At the MACE-MPA-0 (machine-learned potential) level, VBaO3 [Pm-3m, No. 221] (uniaxial ε_[111] = +3%, ε⊥ = 0) shows an E_strained − E_unstrained of 9.956 meV/atom and a uniaxial normal stress (compression negative) of 7.902 GPa. According to EAM (force field), Pt2CoFe9 [C2/m, No. 12] ((001)-plane biaxial strain: +3%) has a volume per atom of 11.9 Å3/atom. According to DD-PBE0, Li6PO5I [F-43m] (+1% biaxial strain in the (001) plane) has a calculated energy band gap of 8.13 eV. At the r²SCAN+D3(BJ) level, Y2H2BrI3 [P-3m1, No. 164] (P-3m1 atomic arrangement with 5% mixed pairs) shows a volume per atom of 25.5 Å3/atom. At the OFR2 level, InNbScC [P-3m1, No. 164] shows a volume per atom of 16.8 Å3/atom. According to BEEF-vdW, VTi3S3Se5 [P3m1, No. 156] has a magnetic moment per atom of 0.08 μB/atom. According to PBEsol+DMFT, CuO2F [C2221, No. 20] ((001)-plane biaxial strain: -1%) has a long-time d-shell moment in the paramagnet (maximum over sites) of 0.108 μ_B, a maximum short-time (τ = 0) d-shell moment of 0.917 μ_B and a mass enhancement factor of 1.463. According to HSE06 hybrid DFT, MoTa2W6Nb3 [Immm, No. 71] (under an applied pressure of 4.5 GPa) has a calculated energy band gap of 0.00 eV.